At the GGA-PBEsol level, monoclinic HfMoWTiO8 (Pm) (remark: doubtful: the cell and its end members may not have kept one structure) shows an energy of mixing from HfW2TiO8 and HfMo2TiO8 in the P2/m structure of -12.09 meV/atom.